Simulation summary

| Compound | Symmetry | System | Functional | Remark | Result |
|---|---|---|---|---|---|
| LiCuIn2Se4 | I-42m | neutral Se vacancy, 32-atom cell, from the pure elements | PET-OMat-S+D3(BJ) (machine-learned potential) | - | ΔEf 2.39 eV |
| SrMg₂Pd | Cmcm | barium atom occupying a strontium lattice site (Ba(Sr)), 1 of 8 replaced | HSE06 | - | average DOS within approximately ±0.4 eV of the Fermi level 0.476 states/eV per atom |
| NiAsO₄(110) | I4₁md | thickness t = 13.2 Å | r²SCAN+rVV10 | - | E_vac − E_VBM 7.48 eV |
| Mg₃Al₂Si₃O₁₂ garnet | - | neutral aluminum-on-silicon antisite defect (Al(Si)), supercell size: 80 atoms | GGA-PBEsol | - | net spin magnetisation per cell 1 μB; maximum local spin moment 0.081 μB |
| Cd₂Al₈Sb₂AsP₅Se₂ | Pm | - | HSE06 | - | formation enthalpy -0.59 eV atom⁻¹ |
| Mg₃ZnAl(110) | C2/m | thickness t = 16.7 Å | r²SCAN | - | surface formation energy 0.77 J/m^2 |
| CuTa₂O₆ (copper(II) tantalate) | Imm2 | silver atom occupying a copper lattice site (Ag(Cu)), 1 of 4 replaced | GGA-PBEsol | - | net spin magnetisation per cell 2 μB; maximum local spin moment 0.535 μB |
| La₂Pd₆In | P3̄m1 | - | r²SCAN | - | unit-cell parameter a 5.791 Å; lattice parameter c 6.224 Å; density 9.474 g cm⁻³; average nearest-neighbor distance 2.728 Å; minimum atomic pair distance r_min 2.656 Å |
| Ra2TeF2 | I4/mmm | - | r²SCAN | - | electron effective mass 0.65 m_0 |
| V₂AgO₆(100) | P1̄ | thickness t = 10.4 Å | GGA-PBEsol | doubtful | net spin moment 0.07 μB per atom |
| AuCuSn₂ | P1 | neutral native tin interstitial (Snᵢ), 24-atom host supercell, chemical potentials taken from the elemental phases | PET-MAD-S 1.6 (machine-learned potential) | - | ΔEf 1.14 eV |
| TaNb2W5 | I4/mmm | neutral W vacancy (next to 4 Nb, 2 Ta and 2 W), 32-atom cell, from the pure elements | PET-MAD-S 1.6 (machine-learned potential) | - | ΔEf 2.50 eV |
| Fe2PdNi6 | - | (001) film, about 7 Å thick (on the ordered crystal's own axes), with Mn for the outermost Ni | LDA | - | work function 3.55 eV |
| ZrNbSn₂Te₂Se₆ | Pm | - | LDA | - | average DOS within approximately ±0.4 eV of the Fermi level 0.319 states/eV per atom |
| La2W2O9 | P-1 | Ta substituting for W (5-fold site), 1 in 4 | optPBE-vdW | - | net spin magnetisation per cell 0.999 μB; maximum local spin moment 0.402 μB |
| ordered TiW₀.₅Mo₀.₅Te₄ | P6̄m2 | neutral tellurium vacancy defect (v(Te)) (site 1 of 4), 48-atom host supercell, chemical potentials taken from the elemental phases | r²SCAN+rVV10 | - | ΔEf 1.22 eV |